Calculated properties

With r2SCAN+rVV10, we obtain for WIn<sub>12</sub>Zn<sub>11</sub>Ag<sub>12</sub>Se<sub>36</sub> [Cm, No. 8] a magnetization M of 0.00 μB per atom.
Calculations on yellow-phase SnRbI<sub>3</sub> with r2SCAN+rVV10 yield a magnetization M of 0.00 μB per atom.